Computed values

[scalar-relativistic r²SCAN] Mg + K system (two neutral atoms in free space), energy: CM frame, scattering: classical, potential: repulsive part, state: lowest found (remark: not checked against measurements): diffusion cross-section Q⁽¹⁾ at E = 100 eV = 3.22 Å², diffusion cross-section Q⁽¹⁾ at E = 300 eV = 1.61 Å², diffusion cross-section Q⁽¹⁾ at E = 1000 eV = 0.716 Å², diffusion cross-section Q⁽¹⁾ at E = 3000 eV = 0.297 Å²